{"compound": "CsPCl6", "space_group": "F-43m, cubic", "method": "DFT-PBEsol", "cell volume per atom [Å^3/atom]": 32.6}
{"compound": "AgCuAuSn", "space_group": "Pmmm, orthorhombic", "method": "PET-OMat-S (machine-learned potential)", "remark": "without LO-TO splitting", "highest-frequency Γ mode without LO–TO splitting [1/cm]": 148}
{"compound": "PbZrN2", "space_group": "R-3m, rhombohedral", "method": "DFT-PBEsol", "wavenumber of the lowest-lying optical phonon at the Brillouin zone centre (negative if imaginary) [1/cm]": -74.84}
{"compound": "BaSrIr2Rh4In8", "space_group": "P2/m", "method": "PET-OMat-S (machine-learned potential)", "ΔEf [eV per atom]": -0.30}